Calculated properties

Compound; Symmetry; System; Method; Remark; ¹⁴N Fermi contact hyperfine constant [MHz]; ¹⁴N anisotropic hyperfine constant b (A∥ = a + 2b) [MHz]; ¹⁴N quadrupole coupling constant e²qQ/h [MHz]; Voronoi atomic spin population ρ [electrons]
β-trisilicon tetranitride; P6₃/m; complex formed by a N vacancy and an O-for-N substitution, charge +1, spin 1/2, on the N site with 3 Si at a mean 1.73 Å and the N site with 3 Si at a mean 1.74 Å, about Cs symmetry, nucleus: N with 3 Si at 1.75 to 1.77 Å, 3.89 Å from the atom with the most spin; PBEsol on HSE06 geometries; this charge is never the stable one; 3.15; 0.31; -2.37; 0.004